First-principles data

At the DSH level, NaCs2AsBr6 (Fm-3m) shows a calculated widest gap near the Fermi level of 4.223 eV and a calculated gap between filled and empty levels of 4.223 eV.
At the PBEsol level, Cu2B2S2TeSe (C2) shows a volume of 16.1 Å³/atom.
According to PET-OMat-S+D3(BJ) (machine-learned potential), Sb2TeSe2 (C2/m) has a bulk modulus of 35 GPa.
At the PBEsol level, RhCoZnAl (F-43m) (remark: without LO-TO splitting) shows a highest zone-center phonon of 321 cm-1.
According to PBEsol, Ti6Zn5CoN2 (Cm) (close pair) has a density of states within about 0.4 eV of the Fermi level of 0.726 states/eV per atom and an interaction energy of the pair (negative for attraction) of -0.270 eV.
At the r2SCAN+D3(BJ) level, a (110)-oriented surface of CdPo (F-43m) (slab thickness = 11.8 Å) shows an electron affinity of 4.16 eV.
According to r2SCAN+SOC, a (11-20)-oriented surface of ZnCuHf (P-6m2) (slab thickness = 12.8 Å) has a density of states within about 0.2 eV of the Fermi level of 0.801 states/eV per atom.
According to HSE06, Co3Sc2Si (P63/mmc) has a calculated band gap of 0.00 eV.